DFT results

r²SCAN with spin-orbit coupling, by independent particles and with the shift to HSE06's gap, at long wavelengths run on Ga4Ge2As4H5BrCl4 [P3m1], gap: HSE06, wavelength: 589, thickness: 500 finished: n(0) (IPA, with SOC) = 2.38, static birefringence Δn (IPA, with SOC) = 0.425
r²SCAN with spin-orbit coupling, by independent particles and with the shift to HSE06's gap, at long wavelengths run on orthorhombic Lu2S2Te [Immm], gap: HSE06, wavelength: 589, thickness: 500 finished: n(0) (IPA, with SOC) = 2.56, static birefringence Δn (IPA, with SOC) = 0.274
r²SCAN with spin-orbit coupling, by independent particles and with the shift to HSE06's gap, at long wavelengths run on orthorhombic LuNbO3 [Ima2], gap: HSE06, wavelength: 589, thickness: 500 finished: n(0) (IPA, with SOC) = 2.59, static birefringence Δn (IPA, with SOC) = 0.669
r²SCAN with spin-orbit coupling, by independent particles and with the shift to G0W0's gap, at long wavelengths run on cubic Au3BrRb4 [Im-3m], gap: G0W0, wavelength: 589, thickness: 500 finished: n(0) (IPA, with SOC) = 2.10, static birefringence Δn (IPA, with SOC) = 0.000